Q: What does MS2 give for Heusler TiCo2Ge (on the lattice of TiCo2Si)?
A: The density of states within about 0.2 eV of the Fermi level is 0.213 states/eV per atom, the mean Fermi velocity is 4.319 10⁵ m/s, the spin polarisation near the Fermi level is 100 % and the largest spin moment on one atom is 1.086 μB.

Task: estimate the r2SCAN result for LaRhPb3 (I4mm, No. 107).
Answer: density of states within about 0.2 eV of the Fermi level 0.360 states/eV per atom